Calculated properties

compound  system  functional  remark  result
(0001) surface of α-Al2O3, hydroxylated with 15.3 bridging OH per nm²  reaction O-H* + (O)2Zr(C5H5)(NMe2)* → (O)3Zr(C5H5)* + HNMe2 (later ligand exchange; following O-H* + ZrCp(NMe2)3 → O-Zr(C5H5)(NMe2)2* + HNMe2 and then O-H* + O-Zr(C5H5)(NMe2)2* → (O)2Zr(C5H5)(NMe2)* + HNMe2; the grafted Zr is bonded to three O of the surface), 1.37 nm² cell  transition-state theory on RPBE//r²SCAN+rVV10  r2SCAN+rVV10 missed its lab check on barriers; a higher saddle may lie on the way; the proton has already passed before the step; the saddle may be that of another motion; the starting fragment isn't quite the equation's  decadic logarithm of the unimolecular rate constant in s⁻¹ for barrier crossing at 100 °C 9.8; decadic logarithm of the unimolecular rate constant in s⁻¹ for barrier crossing at 200 °C 10.7; decadic logarithm of the unimolecular rate constant in s⁻¹ for barrier crossing at 300 °C 11.3; decadic logarithm of the unimolecular rate constant in s⁻¹ for barrier crossing at 400 °C 11.7
amorphous gallium-zinc oxide (1:1 Ga:Zn)  O atom (bonded to 2 Ga and 2 Zn; to 1 Ga and 2 Zn without the defect; 3.90 Å from the defect) at an O vacancy holding two H (charge 0; as two H on metals; the missing O was bonded to 2 Ga and 1 Zn; nearest metals Ga at 1.8 Å, Zn at 2.0 Å, Zn at 3.0 Å, Zn at 3.1 Å and Ga at 3.2 Å)  LAK on r²SCAN geometries  such values missed their lab check; a learned potential made the glass; includes a lasting rearrangement of the glass  ¹⁷O quadrupole coupling constant (C_Q) -3.81 MHz